Calculated properties

1. S-doped Σ5 (210)[001] symmetric tilt grain boundary of bcc Mo, one solute atom per 0.89 nm²: PBEsol (remark: the same calculation in r2SCAN missed its lab check) solute binding energy at the most stable site relative to a substitutional site in bulk Mo, negative if bound -2.45 eV